Simulation summary

Calculations on a Pt-for-Mg substitution (Pt_Mg) in periclase (MgO) (charge -1, spin 1/2, about D4h symmetry, nucleus: Pt with 6 O at 2.24 to 2.45 Å, part of the defect and with the most spin) with HSE06 (remark: transition-metal guests' couplings missed their lab check; much of the isotropic part may be the PAW potential's error; the orbital term is left out, and may be large) yield an average of the three principal values of the ¹⁹⁵Pt hyperfine tensor of -2606 MHz.